Compound, Symmetry, System, Theory, Result
NaCaAu2As2, P-3m1, "neutral Ca vacancy, Ca-rich", r²SCAN, formation enthalpy 4.37 eV
Cs2S4O13, C2/c, -, r2SCAN+rVV10, D_calc 3.11 g/cm3; decomposition energy (negative if stable) -1 meV per atom; energy of cohesion 4.27 eV/atom
cubic IrO3, Im-3, -, r²SCAN, volume per atom 11.5 Å³ per atom
(051) orthorhombic Mn5As3 surface, Imm2, -, r²SCAN, E_surf 0.71 J/m^2
hexagonal Pd2HfGa, P63/mmc, -, PBEsol, volume per atom 16.5 Å³ per atom
B1 SrO, -, gap: HSE06, "the Bethe-Salpeter equation (on r2SCAN's bands, from HSE06's gap)", energy of the lowest optically active exciton (with Eg from HSE06) 4.38 eV
monoclinic Ga4SbAsP2, Pc, -, r2SCAN+rVV10, net magnetization 0.00 Bohr magnetons per atom
rhombohedral ordered Ta0.5Nb0.5C, R-3m, -, r²SCAN, E_form -0.67 eV/atom